{"compound": "W2Mo3S10", "space_group": "Cm", "system": "2D form, 1L", "method": "r2SCAN+D3(BJ)", "cleavage energy [J/m2]": 0.45}
{"compound": "NbMnNiAl", "space_group": "F-43m", "method": "DFT (r2SCAN)", "computed band gap [eV]": 0.00}
{"compound": "WRh2Co", "system": "(100) slab, thickness ≈ 8 Å, indexed as {0001} in the underlying hexagonal cell, Mo substituted for the outermost Co", "method": "HISS", "density of states within about 0.2 eV of the Fermi level [states/eV per atom]": 0.492, "spin polarisation near the Fermi level [%]": 3.77, "largest spin moment on one atom [μB]": 1.959}
{"compound": "Cs2PbGeSb2", "space_group": "Cm", "method": "hybrid DFT (HSE06)", "formation energy [eV/atom]": -0.30}
{"compound": "Zr4AgZn", "space_group": "P4/mmm", "method": "r2SCAN+SOC", "density of states within about 0.2 eV of the Fermi level [states/eV per atom]": 0.750}
{"compound": "ScZr12Al3", "space_group": "P4/mmm", "system": "neutral Al on the Zr site (site 2 of 5), 32-atom supercell", "method": "DFT (r2SCAN)", "density of states within about 0.4 eV of the Fermi level [states/eV per atom]": 0.946}
{"compound": "V3Mn2Fe", "space_group": "P4/mmm", "method": "DFT (PBEsol)", "volume [Å³/atom]": 11.4}
{"compound": "YbAu3", "space_group": "Pmmn", "method": "DFT (PBEsol)", "remark": "doubtful", "density of states within about 0.2 eV of the Fermi level [states/eV per atom]": 2.463}
{"compound": "Zn5S4Se", "space_group": "I-4m2", "method": "hybrid DFT (HSE06)", "computed band gap [eV]": 3.10}
{"compound": "SnPtO4(110) surface", "space_group": "I41md", "system": "4.6 Å slab", "method": "DFT (PBEsol)", "electron affinity [eV]": 6.05}
{"compound": "Mo3PtSe4Te4", "space_group": "R3m", "method": "DFT-LDA", "computed band gap [eV]": 0.00}
{"compound": "MgLa2Sn8", "space_group": "Cmmm", "system": "substitutional Sb on the Sn site (site 2 of 3), on 1 of 24 sublattice sites", "method": "hybrid DFT (HSE06)", "substitution energy [eV]": -0.15}
{"compound": "CaPdAlSi2", "space_group": "I-4m2", "system": "neutral Pd-site vacancy, 45-atom supercell, referenced to the pure elements", "method": "r2SCAN+SOC", "remark": "doubtful: it includes the strain energy of another functional's geometry", "formation energy [eV]": 2.34}
{"compound": "ScZnCrO4", "space_group": "Imma", "system": "substitutional S on the O site (next to 2 Cr, 1 Sc and 1 Zn), on 1 of 16 sublattice sites", "method": "DFT (PBEsol)", "net spin moment of the cell [μB]": 0.000, "largest spin moment on one atom [μB]": 2.397}
{"compound": "CaBi(10-10) surface", "space_group": "P63/mmc", "system": "16.8 Å slab", "method": "SG4", "remark": "doubtful: it includes the strain energy of another functional's geometry", "surface energy [J/m2]": 0.57}
{"compound": "K2PtAs2", "space_group": "Cmcm", "method": "DFT (r2SCAN)", "computed smallest direct gap [eV]": 0.490}